Computed values

| Formula | System | Functional | Remark | Infrared intensity (per cell, field normal to the surface) [km/mol] |
|---|---|---|---|---|
| α-cristobalite SiO₂(101) surface with 4.9 single silanol groups per nm² | band of the Hf-O stretch of OH bonded to Hf (mixed with the Hf-O stretch of O bonded to Hf and Ti; Hf-O stretch of OH bonded to Hf and Ti; one mode per cell) at the reacting site after the step Hf-O-H* + TiCl4 → Hf-O-TiCl3* + HCl (earlier: HfCl4 binds at O-H and loses Cl as HCl, then H2O replaces the grafted group's Cl with OH, releasing HCl (three times)), 1.6 nm² surface cell | rev-vdW-DF2 | not checked against measurements; the product may have lower forms; less sure, as it couples to atoms that were held | 0.5 |